First-principles data

Q: What does PET-OMAD-S (machine-learned potential) give for GaTaO4 (space group C2/m, monoclinic)?
A: The lowest optical-branch frequency at the BZ center (negative for an imaginary mode) is 83.38 cm-1, the mean κ_lat (T = 300 K) is 7.160 W/(m K) and the orientation-averaged phonon thermal conductivity at room temperature for isotopically pure material is 7.169 W/(m K).

Q: What does PBEsol give for ordered Ta0.5Nb0.5As0.5P0.5 (space group Pmm2, orthorhombic) (-3% biaxial strain parallel to (001))?
A: The lowest optical-branch frequency at the BZ center (negative for an imaginary mode) is 66.44 cm-1.

Q: What does r2SCAN give for Nb2Cu (space group Fmmm)?
A: The lowest optical-branch frequency at the BZ center (negative for an imaginary mode) is 118.5 cm-1.

Task: estimate the r2SCAN result for ordered Mg0.2Hg0.6Zn0.2Te (space group R3m, rhombohedral) (under uniaxial strain of +2.4% in the [11-20] direction, other dimensions fixed).
Answer: lowest optical-branch frequency at the BZ center (negative for an imaginary mode) 17.17 cm-1

Task: estimate the r2SCAN result for K3TeF (space group Pm-3m, cubic).
Answer: lowest optical-branch frequency at the BZ center (negative for an imaginary mode) 82.49 cm-1, mean κ_lat (T = 300 K) 1.092 W/(m K) and orientation-averaged phonon thermal conductivity at room temperature for isotopically pure material 1.098 W/(m K)

Q: What does HSE06 give for Pb2VO4 (space group I4/mmm) (on the lattice of Ba2VO4)?
A: The lowest optical-branch frequency at the BZ center (negative for an imaginary mode) is -157.0 cm-1.

Task: estimate the PET-OMat-S (machine-learned potential) result for beta-MnB (-1% biaxial strain parallel to (100)).
Answer: lowest optical-branch frequency at the BZ center (negative for an imaginary mode) 223.9 cm-1

Q: What does r²SCAN+D3(BJ) give for ZrTe2 (space group R-3m) (+0.5% biaxial strain in the (0001) plane)?
A: The lowest optical-branch frequency at the BZ center (negative for an imaginary mode) is 102.1 cm-1.